Simulation summary

Within LAK on r²SCAN geometries, an O atom (bonded to 3 Ga; 2.92 Å from the defect) at interstitial H (charge +1; as a hydroxyl; nearest metals Ga at 2.4 Å, Ga at 2.6 Å, In at 2.7 Å, Ga at 2.8 Å and Ga at 3.0 Å) in In-Ga-Zn oxide (amorphous, 2:3:1 metal atomic ratio) (remark: such values missed their lab check; a learned potential made the glass; the sign means little, as η is near 1) is found to have a ¹⁷O quadrupole coupling C_Q (eQV_zz/h) of 3.29 MHz.
An O atom (bonded to 3 In and 1 Zn; 3.91 Å from the defect) at an O vacancy (charge +2; the missing O was bonded to 2 In and 1 Zn; nearest metals In at 2.1 Å, Zn at 2.4 Å, In at 3.0 Å, Zn at 3.0 Å and In at 3.2 Å) in a-In-Zn-O (cation ratio In:Zn = 2:1) was studied in r2SCAN (remark: such values missed their lab check; a learned potential made the glass; includes a lasting rearrangement of the glass), where its ¹⁷O quadrupole coupling C_Q (eQV_zz/h) equals 1.96 MHz and its quadrupolar asymmetry equals 0.39.
An O atom (bonded to 2 In and 2 Zn; 2.86 Å from the defect) at an O vacancy holding two H (charge +2; as one H on metal and a hydroxyl; the missing O was bonded to 4 Zn; nearest metals Zn at 1.9 Å, Zn at 1.9 Å, Zn at 2.0 Å, Zn at 2.0 Å and Ga at 3.6 Å) in amorphous In-Ga-Zn oxide (In:Ga:Zn = 5:1:6) was studied in LAK on r²SCAN geometries (remark: such values missed their lab check; a learned potential made the glass; the sign means little, as η is near 1), where its ¹⁷O quadrupole coupling C_Q (eQV_zz/h) equals 4.11 MHz.
An O atom (neighbours Ga at 1.79 Å (which has 4 O), Zn at 1.92 Å (4 O), Zn at 1.97 Å (4 O); 2.52 Å from the defect) at an O vacancy holding one H (charge -1; as H on metal; the missing O was bonded to 2 Ga and 1 Zn; nearest metals Ga at 1.2 Å, Ga at 1.8 Å, Zn at 2.1 Å, Ga at 3.4 Å and Ga at 3.7 Å) in a-Ga-Zn-O (cation ratio Ga:Zn = 1:1) was studied in LAK on r²SCAN geometries (remark: such values missed their lab check; a learned potential made the glass; metals trap two of the electrons; the sign means little, as η is near 1), where its ¹⁷O quadrupole coupling C_Q (eQV_zz/h) equals -6.04 MHz and its quadrupolar asymmetry equals 0.95.
Within r2SCAN, an O atom (bonded to 4 Zn; 3.99 Å from the defect) at interstitial H (charge +1; as a hydroxyl; nearest metals Zn at 2.3 Å, Zn at 2.3 Å, Zn at 2.4 Å, Zn at 2.6 Å and Zn at 2.9 Å) in a-Ga-Zn-O (cation ratio Ga:Zn = 1:5) (remark: such values missed their lab check; a learned potential made the glass) is found to have a ¹⁷O quadrupole coupling C_Q (eQV_zz/h) of 1.70 MHz and a quadrupolar asymmetry of 0.89.
Within LAK on r²SCAN geometries, an O atom (bonded to 3 In and 1 Zn; 3.65 Å from the defect) at interstitial H (charge -1; as a hydroxyl; nearest metals In at 2.5 Å, In at 2.7 Å, In at 2.8 Å, In at 2.8 Å and In at 3.1 Å) in amorphous In-Zn oxide (In:Zn = 1:1) (remark: such values missed their lab check; a learned potential made the glass; it may ionize in a larger cell; metals trap two of the electrons, and in HSE06 such forms are almost never as stable as charge +1; the sign means little, as η is near 1) is found to have a ¹⁷O quadrupole coupling C_Q (eQV_zz/h) of -1.76 MHz.
An O atom (bonded to 4 In; 3.14 Å from the defect) at an O vacancy (charge 0; the missing O was bonded to 1 In and 2 Zn; nearest metals Zn at 1.6 Å, Zn at 1.6 Å, In at 1.8 Å, In at 3.1 Å and In at 3.6 Å) in a-In-Zn-O (cation ratio In:Zn = 5:1) was studied in HSE06 on r²SCAN geometries (remark: such values missed their lab check; a learned potential made the glass; the sign means little, as η is near 1), where its ¹⁷O quadrupole coupling C_Q (eQV_zz/h) equals 1.62 MHz.
An O atom (bonded to 1 In and 2 Ga; 3.72 Å from the defect) at interstitial H (charge -1; as H on metal; nearest metals Ga at 1.6 Å, Ga at 1.8 Å, Ga at 2.9 Å, Ga at 3.1 Å and In at 3.2 Å) in a-In-Ga-O (cation ratio In:Ga = 1:2) was studied in LAK on r²SCAN geometries (remark: such values missed their lab check; a learned potential made the glass; usually not the lowest form at this charge; includes a lasting rearrangement of the glass), where its ¹⁷O quadrupole coupling C_Q (eQV_zz/h) equals 3.84 MHz.
Within r2SCAN, an O atom (bonded to 1 In and 2 Ga; 2.69 Å from the defect) at interstitial H (charge -1; as a hydroxyl; nearest metals Ga at 2.4 Å, Ga at 2.5 Å, Zn at 2.5 Å, In at 2.7 Å and In at 2.7 Å) in In-Ga-Zn oxide (amorphous, 3:2:1 metal atomic ratio) (remark: such values missed their lab check; a learned potential made the glass; it may ionize in a larger cell; metals trap two of the electrons, and in HSE06 such forms are almost never as stable as charge +1) is found to have a ¹⁷O quadrupole coupling C_Q (eQV_zz/h) of 5.95 MHz and a quadrupolar asymmetry of 0.32.
Within r2SCAN, an O atom (bonded to 1 In and 3 Zn; 3.97 Å from the defect) at an O vacancy with one H 3.8 Å away (charge -1; as H on metal; the missing O was bonded to 1 In, 1 Ga and 2 Zn; the metals nearest to the vacant site are Zn at 1.6 Å, In at 1.6 Å, Zn at 2.1 Å, Zn at 2.4 Å and Ga at 2.9 Å) in amorphous In-Ga-Zn oxide (In:Ga:Zn = 1:1:4) (remark: such values missed their lab check; a learned potential made the glass; it may ionize in a larger cell; metals trap two of the electrons, and in HSE06 such forms are almost never as stable as charge +1) is found to have a ¹⁷O quadrupole coupling C_Q (eQV_zz/h) of 1.89 MHz and a quadrupolar asymmetry of 0.76.
An O atom (bonded to 1 In and 2 Ga; 4.00 Å from the defect) at interstitial H (charge -1; as a hydroxyl; nearest metals Ga at 2.4 Å, In at 2.5 Å, In at 2.7 Å, In at 2.9 Å and In at 3.0 Å) in a-In-Ga-O (cation ratio In:Ga = 2:1) was studied in HSE06 on r²SCAN geometries (remark: such values missed their lab check; a learned potential made the glass; the structure isn't a minimum in HSE06; it may ionize in a larger cell; metals trap two of the electrons, and in HSE06 such forms are almost never as stable as charge +1), where its ¹⁷O quadrupole coupling C_Q (eQV_zz/h) equals 3.97 MHz.
Within HSE06 on r²SCAN geometries, an O atom (bonded to 4 Zn at 1.98 to 2.15 Å) in a-In-Zn-O (cation ratio In:Zn = 1:5) (no defects, quench #3) (remark: such values missed their lab check; a learned potential made the glass) is found to have a ¹⁷O quadrupole coupling C_Q (eQV_zz/h) of -2.38 MHz.
An O atom (bonded to 1 In and 2 Ga; 3.53 Å from the defect) at an O vacancy (charge +2; the missing O was bonded to 2 In and 2 Ga; nearest metals Ga at 2.0 Å, Ga at 2.1 Å, In at 2.4 Å, In at 2.5 Å and Ga at 3.2 Å) in a-In-Ga-O (cation ratio In:Ga = 1:1) was studied in HSE06 on r²SCAN geometries (remark: such values missed their lab check; a learned potential made the glass), where its ¹⁷O quadrupole coupling C_Q (eQV_zz/h) equals 2.97 MHz.
Within HSE06 on r²SCAN geometries, an O atom (bonded to 1 In, 1 Ga and 1 Zn at 1.85 to 2.10 Å) in In-Ga-Zn oxide (amorphous, 2:1:3 metal atomic ratio) (no defects, quench #7) (remark: such values missed their lab check; a learned potential made the glass) is found to have a ¹⁷O quadrupole coupling C_Q (eQV_zz/h) of 4.34 MHz.
Within r2SCAN, an O atom (bonded to 2 Ga and 1 Zn; 3.92 Å from the defect) at interstitial H (charge -1; as a hydroxyl; nearest metals Zn at 2.4 Å, Zn at 2.5 Å, Zn at 2.6 Å, Zn at 2.6 Å and Ga at 3.2 Å) in amorphous Ga-Zn oxide (Ga:Zn = 1:2) (remark: such values missed their lab check; a learned potential made the glass; metals trap two of the electrons, and in HSE06 such forms are almost never as stable as charge +1; includes a lasting rearrangement of the glass) is found to have a ¹⁷O quadrupole coupling C_Q (eQV_zz/h) of 5.71 MHz and a quadrupolar asymmetry of 0.10.
An O atom (bonded to 2 In and 2 Zn; 2.84 Å from the defect) at an O vacancy holding two H (charge +2; as one H on metal and a hydroxyl; the missing O was bonded to 2 In and 1 Zn; nearest metals Zn at 1.9 Å, In at 2.0 Å, In at 2.0 Å, In at 3.2 Å and Zn at 3.9 Å) in a-In-Zn-O (cation ratio In:Zn = 1:2) was studied in r2SCAN (remark: such values missed their lab check; a learned potential made the glass), where its ¹⁷O quadrupole coupling C_Q (eQV_zz/h) equals -3.56 MHz and its quadrupolar asymmetry equals 0.71.
Within HSE06 on r²SCAN geometries, an O atom (bonded to 3 Ga at 1.85 to 1.89 Å) in amorphous Ga2O3 (a-Ga2O3) (no defects, quench #5) (remark: such values missed their lab check; a learned potential made the glass) is found to have a ¹⁷O quadrupole coupling C_Q (eQV_zz/h) of 5.82 MHz.
Within r2SCAN, an O atom (bonded to 2 In and 2 Zn; 2.61 Å from the defect) at interstitial H (charge -1; as H on metal; nearest metals Zn at 1.6 Å, Zn at 1.8 Å, Ga at 2.5 Å, Zn at 3.1 Å and In at 3.2 Å) in amorphous In-Ga-Zn oxide (In:Ga:Zn = 1:3:6) (remark: such values missed their lab check; a learned potential made the glass; usually not the lowest form at this charge; the sign means little, as η is near 1) is found to have a ¹⁷O quadrupole coupling C_Q (eQV_zz/h) of -2.53 MHz and a quadrupolar asymmetry of 0.96.
Within r2SCAN, an O atom (bonded to 2 In and 1 Ga at 1.89 to 2.12 Å) in In-Ga-Zn oxide (amorphous, 2:1:1 metal atomic ratio) (no defects, quench #8) (remark: such values missed their lab check; a learned potential made the glass) is found to have a ¹⁷O quadrupole coupling C_Q (eQV_zz/h) of 4.87 MHz and a quadrupolar asymmetry of 0.13.
An O atom (bonded to 1 In, 1 Ga and 2 Zn; 2.64 Å from the defect) at an O vacancy holding one H (charge -1; as H on metal; the missing O was bonded to 2 In, 1 Ga and 1 Zn; nearest metals In at 1.7 Å, Ga at 2.0 Å, In at 2.4 Å, Zn at 2.7 Å and Zn at 3.4 Å) in amorphous InGaZnO4 with a low mass density of 4.75 g cm⁻³ was studied in r2SCAN (remark: such values missed their lab check; a learned potential made the glass; it may ionize in a larger cell; metals trap two of the electrons, and in HSE06 such forms are almost never as stable as charge +1), where its ¹⁷O quadrupole coupling C_Q (eQV_zz/h) equals -2.79 MHz and its quadrupolar asymmetry equals 0.56.
An O atom (neighbours In at 2.05 Å (which has 5 O), In at 2.09 Å (6 O), In at 2.10 Å (4 O); 2.18 Å from the defect) at an O vacancy (charge +2; the missing O was bonded to 4 In; nearest metals In at 2.2 Å, In at 2.4 Å, In at 2.7 Å, In at 2.8 Å and In at 3.5 Å) in In-Ga-Zn oxide (amorphous, 10:1:1 metal atomic ratio) was studied in r2SCAN (remark: such values missed their lab check; a learned potential made the glass), where its ¹⁷O quadrupole coupling C_Q (eQV_zz/h) equals 6.36 MHz and its quadrupolar asymmetry equals 0.41.
An O atom (bonded to 1 In and 2 Zn; 3.06 Å from the defect) at an O vacancy (charge +2; the missing O was bonded to 2 In and 2 Zn; nearest metals Zn at 2.1 Å, In at 2.2 Å, In at 2.4 Å, Zn at 3.1 Å and In at 3.8 Å) in amorphous In-Ga-Zn oxide (In:Ga:Zn = 3:1:1) was studied in HSE06 on r²SCAN geometries (remark: such values missed their lab check; a learned potential made the glass), where its ¹⁷O quadrupole coupling C_Q (eQV_zz/h) equals 4.91 MHz.
Within HSE06 on r²SCAN geometries, an O atom (bonded to 4 In at 2.11 to 2.27 Å) in amorphous In2O3 (a-In2O3) (no defects, quench #7) (remark: such values missed their lab check; a learned potential made the glass; the sign means little, as η is near 1) is found to have a ¹⁷O quadrupole coupling C_Q (eQV_zz/h) of 2.54 MHz.
Within HSE06 on r²SCAN geometries, an O atom (bonded to 1 In, 2 Ga and 1 Zn; 3.72 Å from the defect) at interstitial H (charge +1; as a hydroxyl; nearest metals Zn at 2.4 Å, Zn at 2.5 Å, Zn at 2.5 Å, In at 2.6 Å and In at 2.7 Å) in In-Ga-Zn oxide (amorphous, 5:1:3 metal atomic ratio) (remark: such values missed their lab check; a learned potential made the glass; the structure isn't a minimum in HSE06; includes a lasting rearrangement of the glass; the sign means little, as η is near 1) is found to have a ¹⁷O quadrupole coupling C_Q (eQV_zz/h) of 1.25 MHz.
An O atom (bonded to 4 Zn; 3.46 Å from the defect) at an O vacancy holding one H (charge -1; as H on metal; the missing O was bonded to 1 In and 3 Zn; nearest metals Zn at 1.9 Å, Zn at 2.1 Å, Zn at 2.1 Å, In at 2.2 Å and Zn at 3.1 Å) in a-In-Zn-O (cation ratio In:Zn = 1:3) was studied in HSE06 on r²SCAN geometries (remark: such values missed their lab check; a learned potential made the glass; it may ionize in a larger cell; metals trap two of the electrons, and in HSE06 such forms are almost never as stable as charge +1), where its ¹⁷O quadrupole coupling C_Q (eQV_zz/h) equals -3.55 MHz.
Within HSE06 on r²SCAN geometries, an O atom (bonded to 1 Ga and 3 Zn at 1.88 to 2.03 Å) in a-Ga-Zn-O (cation ratio Ga:Zn = 2:1) (no defects, quench #4) (remark: such values missed their lab check; a learned potential made the glass) is found to have a ¹⁷O quadrupole coupling C_Q (eQV_zz/h) of 3.42 MHz.
An O atom (bonded to 3 Ga; 3.56 Å from the defect) at an O vacancy holding two H (charge +2; as one H on metal and a hydroxyl; the missing O was bonded to 3 Ga; nearest metals Ga at 1.9 Å, Ga at 1.9 Å, Ga at 3.1 Å, Ga at 3.8 Å and Ga at 3.9 Å) in amorphous In-Ga oxide (In:Ga = 1:5) was studied in r2SCAN (remark: such values missed their lab check; a learned potential made the glass), where its ¹⁷O quadrupole coupling C_Q (eQV_zz/h) equals 6.25 MHz and its quadrupolar asymmetry equals 0.29.
Within r2SCAN, an O atom (bonded to 2 In and 2 Zn; 3.05 Å from the defect) at an O vacancy with one H 2.2 Å away (charge -1; as H on metal; the missing O was bonded to 3 In and 1 Ga; the metals nearest to the vacant site are Ga at 1.6 Å, In at 2.2 Å, In at 2.5 Å, In at 2.5 Å and Ga at 3.4 Å) in In-Ga-Zn oxide (amorphous, 2:1:2 metal atomic ratio) (remark: such values missed their lab check; a learned potential made the glass; it may ionize in a larger cell; metals trap two of the electrons, and in HSE06 such forms are almost never as stable as charge +1) is found to have a ¹⁷O quadrupole coupling C_Q (eQV_zz/h) of 1.37 MHz and a quadrupolar asymmetry of 0.86.
Within LAK on r²SCAN geometries, an O atom (bonded to 1 In, 1 Ga and 2 Zn; 2.68 Å from the defect) at an O vacancy with one H 3.5 Å away (charge -1; as H on metal; the missing O was bonded to 1 In and 2 Ga; the metals nearest to the vacant site are In at 1.5 Å, Ga at 1.7 Å, In at 2.6 Å, Ga at 2.9 Å and Ga at 3.2 Å) in amorphous In-Ga-Zn oxide (In:Ga:Zn = 1:2:1) (remark: such values missed their lab check; a learned potential made the glass; metals trap two of the electrons, and in HSE06 such forms are almost never as stable as charge +1) is found to have a ¹⁷O quadrupole coupling C_Q (eQV_zz/h) of 2.30 MHz.
An O atom (bonded to 2 In and 1 Ga; 3.29 Å from the defect) at an O vacancy (charge 0; the missing O was bonded to 3 In; nearest metals In at 1.5 Å, In at 2.3 Å, In at 2.8 Å, In at 3.8 Å and In at 3.9 Å) in In-Ga-Zn oxide (amorphous, 4:1:1 metal atomic ratio) was studied in r2SCAN (remark: such values missed their lab check; a learned potential made the glass; includes a lasting rearrangement of the glass), where its ¹⁷O quadrupole coupling C_Q (eQV_zz/h) equals 5.61 MHz and its quadrupolar asymmetry equals 0.12.
An O atom (bonded to 1 In and 2 Ga; 2.77 Å from the defect) at interstitial H (charge -1; as H on metal; nearest metals Ga at 1.5 Å, Ga at 2.6 Å, Ga at 2.6 Å, In at 2.9 Å and Zn at 3.2 Å) in In-Ga-Zn oxide (amorphous, 1:4:1 metal atomic ratio) was studied in r2SCAN (remark: such values missed their lab check; a learned potential made the glass; usually not the lowest form at this charge; includes a lasting rearrangement of the glass), where its ¹⁷O quadrupole coupling C_Q (eQV_zz/h) equals 3.54 MHz and its quadrupolar asymmetry equals 0.43.